Task: estimate the r²SCAN result for the 14 O atoms (those within 4 Å of the defect) at an O vacancy holding one H (charge -1; as H on metal; the missing O was bonded to 1 Ga and 3 Zn; nearest metals Zn at 1.7 Å, Zn at 1.8 Å, Zn at 2.3 Å, Ga at 2.8 Å and In at 3.5 Å) in amorphous indium gallium zinc oxide with an atomic ratio of In:Ga:Zn = 1:2:1 (remark: not checked against measurements; a learned potential made the glass; metals trap two of the electrons, and in HSE06 such forms are almost never as stable as charge +1; without the cell's charged background, about 0.2 eV higher per unit of positive charge).
Answer: mean initial-state O 1s binding-energy shift (relative to the same atoms without the defect) 0.04 eV

Q: What does rev-vdW-DF2 on r2SCAN+rVV10 geometries give for one Xe atom in amorphous sp²-bonded BN (at one cell's bottleneck, in a ring of 8 B and 8 N atoms, centred 2.3 Å from the nearest atom of the undisturbed glass, closest contact Xe to B 2.69 Å) (remark: not checked against measurements; the glass is a bond-switching model)?
A: The barrier to permeation (highest point of the easiest path through the glass, relative to the free gas) is 4.08 eV and the barrier to diffusion (highest point of the easiest path through the glass, relative to the lowest site) is 3.29 eV.